Calculated properties

| formula | theory | valence offset (film less substrate) [eV] | conduction offset (film less substrate) [eV] | measured |
|---|---|---|---|---|
| F-43m AlAs(100) on P3121 Te(10-10) | r2SCAN+rVV10 with HSE06 band edges | -0.927 | 0.641 | - |
| monoclinic SrNb2O6 (011)/monoclinic Ba2Bi2O5 (100) heterointerface | r2SCAN+rVV10 with HSE06 band edges | -1.18 | 0.603 | - |
| cubic SiC2N4 (110)/cubic Ge (110) heterointerface | r2SCAN+rVV10 with HSE06 band edges | -2.77 | 2.13 | - |
| tetragonal Zr3GeO8 (001)/trigonal CaSb2O6 (10-12) heterointerface | r2SCAN+rVV10 with HSE06 band edges | -0.387 | 0.525 | - |
| hexagonal MoSe2 (0001)/tetragonal BaWO4 (001) heterointerface | r2SCAN+rVV10 with HSE06 band edges | 2.68 | -2.14 | - |
| monoclinic HfSe3 (10-1)/tetragonal La2O2Te (103) heterointerface | r2SCAN+rVV10 with HSE06 band edges | 0.120 | -1.67 | - |
| F-43m AlAs(110) on Pnma SrZnO2(100) | r2SCAN+rVV10 with HSE06 band edges | 0.600 | -1.28 | - |
| SiO2 (101) (P41212)/monoclinic Ta2O5 (100) heterointerface | r2SCAN+rVV10 with HSE06 band edges | -0.495 | 2.37 | the interface of SiO2 with Ta2O5: conduction band offset 3.1 eV (in size, film) |
| chalcopyrite CuBS2 (101)/orthorhombic CaTiO3 (100) heterointerface | r2SCAN+rVV10 with HSE06 band edges | 2.71 | 1.52 | - |
| cubic ZnSe (100)/orthorhombic BaSiO3 (001) heterointerface | r2SCAN+rVV10 with HSE06 band edges | 2.73 | -1.39 | - |
| Fm-3m CaS(100) on Fd-3m Si(110), fit 4 | r2SCAN+rVV10 with HSE06 band edges | -2.06 | 0.216 | - |
| trigonal CuScS2 (11-20)/cubic PbS (110) heterointerface | r2SCAN+rVV10 with HSE06 band edges | -0.106 | 1.30 | - |
| P63mc ZnO(10-10) on I-42d MgGeAs2(100) | r2SCAN+rVV10 with HSE06 band edges | -2.55 | -1.54 | - |
| tetragonal CuGaS2 (101)/tetragonal SrS2 (100) heterointerface | r2SCAN+rVV10 with HSE06 band edges | -0.288 | -0.480 | - |
| orthorhombic P2O5 (100)/rhombohedral Al2O3 (01-12) heterointerface | r2SCAN+rVV10 with HSE06 band edges | -3.42 | -4.01 | - |
| tetragonal InGaAs2 (100) [zincblende (110)]/tetragonal AgInS2 (101) heterointerface | r2SCAN+rVV10 with HSE06 band edges | 0.791 | -0.104 | - |